First-principles data

tetragonal Sc₂HfCu [P4/mmm, tetragonal]
functional: DFT-PBEsol
lowest optical phonon at the zone centre (negative if imaginary): 105.7 cm⁻¹

MgAl2Te4 [P-42m]
functional: rSCAN
remark: doubtful: it includes the strain energy of another functional's geometry
formation energy: -0.70 eV per atom

rhombohedral InGa₄PAs₄ [R3m, rhombohedral], at p = 2 GPa
functional: PET-OMat-S+D3(BJ) (machine-learned potential)
volume: 22.8 Å³ per atom

tetragonal BeZnGe₂As₄ [I4̄, tetragonal]
functional: HISS
longitudinal speed of sound in a polycrystal: 5.449 km/s
transverse speed of sound in a polycrystal: 3.283 km/s
elastic Debye temperature: 392.7 K

Mg2Si [P-62m]
functional: TM
formation energy: -0.13 eV per atom
experiment: Mg2Si (cubic, Fm-3m): formation enthalpy -63.59 kJ/mol

trigonal HfSnS₂Te₂ [P3m1, trigonal]
functional: r2SCAN+D3(BJ)
density of states within about 0.2 eV of the Fermi level: 0.175 states/eV per atom

monoclinic In₂SSe₂ [Cm, monoclinic]
functional: DFT (LDA)
volume: 26.3 Å³ per atom

rhombohedral Cs₂AgI [R3m, rhombohedral]
functional: MACE-MPA-0 (machine-learned potential)
lowest optical phonon at the zone centre (negative if imaginary): 34.70 cm⁻¹